First-principles data

formula, space group, case, method, remark, result
cubic Y2O3, -, "complex formed by a Zr-on-Y substitution and a Si-on-Y substitution, C1 geometry, q = 0", r²SCAN, -, mean distance from Si to 3 O neighbours (for the defect's Si) 1.702 Å; net spin moment 0 μB
hexagonal GeO2, -, "complex formed by an Y-on-Ge substitution and a Si-on-Ge substitution, C1 geometry, q = -1", RPBE at r2SCAN's lattice, the structure may be metastable in r2SCAN, mean distance from Si to 3 O neighbours (for the defect's Si) 1.638 Å
monoclinic ZrO2, -, "complex formed by a Si-on-Zr substitution and a C-on-O substitution, defect charge -2, O site with CN = 4, C1 point symmetry", HSE06 at r2SCAN's lattice, the structure may be metastable in r2SCAN, mean distance from Si to 3 O neighbours (for the defect's Si) 1.681 Å; bond length C-Si (at the defect) 1.817 Å
wurtzite ZnO, P63mc, "N on O's site next to Si on Zn's site, charge +1, Cs symmetry", PBEsol at r2SCAN's lattice, -, mean distance from Si to 3 O neighbours (for the defect's Si) 1.700 Å; bond length N-Si (at the defect) 1.702 Å
rhombohedral LaAlO3, R-3c, "Si on Al's site next to a vacancy of La, charge -2, C1 symmetry", HSE06 at r2SCAN's lattice, -, mean distance from Si to 3 O neighbours (for the defect's Si) 1.787 Å
corundum (Al2O3), -, "complex formed by an O self-interstitial and a Si-on-Al substitution, C1 geometry, q = -1", RPBE at r2SCAN's lattice, -, "mean distance from Si to 3 O neighbours (for the defect's Si, 80-site cell, one k-point) 1.727 Å; mean distance from O to 3 Al neighbours (for the defect's O, 80-site cell, one k-point) 1.904 Å"